Calculated properties

Formula	Space group	Case	Functional	Remark	Result
NiAs-type NiS(10-10)	-	9.0 Å slab	DFT-PBE	-	surface energy σ 0.44 J m⁻²
rhombohedral InBP2(11-20)	R3m, no. 160	3.7 Å slab	WC	-	computed band gap 1.25 eV
CuAu-type NaBi(101)	-	14.1 Å slab	SevenNet-l3i5 (machine-learned potential)	-	surface energy σ 0.23 J m⁻²
tetragonal ordered CdS0.5Se0.5	P-4m2, no. 115	neutral vacancy on the sulfur sublattice, 32-atom supercell at +3% equibiaxial strain parallel to (001), pure elements as reservoirs	DFT-PBE	doubtful: it includes the strain energy of another functional's geometry	defect formation energy 2.33 eV
monoclinic Co4HfZrSi4	C2/m, no. 12	-	MACE-MPA-0 (machine-learned potential)	-	cell volume per atom 13.5 Å³ per atom
Ga4AlN5	I-4	(100) surface, 7.1 Å film	DFT-PBEsol	-	surface energy σ 3.49 J m⁻²
orthorhombic HfTiV2O8	C222, no. 21	-	DFT-PBE	doubtful: it includes the strain energy of another functional's geometry	formation energy from the elements -2.78 eV per atom
triclinic ordered Ta1.5Nb0.5O5	P1, no. 1	-	DFT-PBEsol	-	mean bond length at the Ta site for 6-fold coordination 1.998 Å